{"formula": "cubic ordered HfAuIn0.75Ga0.25", "sg": "P-43m", "xc": "LDA", "mean electron mass [m_e]": 0.33}
{"formula": "monoclinic ordered In0.5Ga0.5Se0.75Te0.25", "sg": "Cm", "xc": "r2SCAN+D3(BJ)", "remark": "without LO-TO splitting", "top optical phonon [cm-1]": 283}
{"formula": "tetragonal Hf2NbAu", "sg": "P4/mmm", "xc": "WC", "density of states within about 0.2 eV of the Fermi level [states/eV per atom]": 0.936, "mean Fermi velocity [10⁵ m/s]": 4.165}
{"formula": "CsLiI2", "sg": "P4/nmm", "case": "+1.5% uniaxial strain along [001]", "xc": "PBEsol", "volume [Å³/atom]": 40.3}
{"formula": "cristobalite-type PNO", "sg": "I212121", "case": "uniaxial strain ε = -1.6% along [100]", "xc": "PBEsol+D3(BJ)", "energy relative to the unstrained cell [meV/atom]": 0.906, "uniaxial stress, positive in tension [GPa]": -1.415}
{"formula": "LaRh2In2B", "sg": "P4/mmm", "xc": "HSE06", "calculated band gap [eV]": 0.00}
{"formula": "cubic Li2CuSb", "sg": "F-43m", "xc": "PBEsol", "remark": "without LO-TO splitting", "top optical phonon [cm-1]": 367}
{"formula": "monoclinic Mg2ZnO3", "sg": "Cc", "case": "(001) in-plane biaxial strain of -1.2%", "xc": "r2SCAN", "static permittivity": 6.3}
{"formula": "KNa4CuO2Se", "sg": "P4/mmm", "xc": "N12", "volume [Å³/atom]": 20.7}
{"formula": "rhombohedral BaPdLi2", "sg": "R-3m", "case": "using the BaPdAg2 cell parameters", "xc": "r2SCAN", "mean distance to the nearest neighbour [Å]": 2.850, "mean distance from the Li site to its 10 nearest neighbours [Å]": 3.058}
{"formula": "wolframite-type NiMoO4", "sg": "P2/c", "case": "-2% biaxial strain in the (010) plane", "xc": "PBEsol", "remark": "not the ground state", "lowest optical phonon at the zone centre (negative if imaginary) [cm⁻¹]": 118.8}
{"formula": "tetragonal Mg4AuGa", "sg": "I422", "xc": "HSE06", "remark": "without LO-TO splitting", "top optical phonon [cm-1]": 262}
{"formula": "tetragonal Al4ZnGa", "sg": "P4/mmm", "xc": "SevenNet-0 (machine-learned potential)", "energy of formation [eV/atom]": 0.02}
{"formula": "Na2CsNbO4", "sg": "I-42m", "case": "-3% biaxial strain in the (001) plane, other dimensions held", "xc": "BLYP+D3(BJ)", "energy relative to the unstrained cell [meV/atom]": 13.41, "mean in-plane stress, positive in tension [GPa]": -4.394}
{"formula": "tetragonal Ba2HFI2", "sg": "P-4m2", "case": "using the Ba2HFBr2 cell parameters", "xc": "LDA", "mean electronic relative permittivity": 4.665, "long-wavelength refractive index (mean over directions)": 2.160, "birefringence (extraordinary less ordinary index)": 0.000}
{"formula": "trigonal TaSn3S4Se4", "sg": "P3m1", "xc": "HSE06+D3(BJ)", "density of states within about 0.4 eV of the Fermi level [states/eV per atom]": 0.202}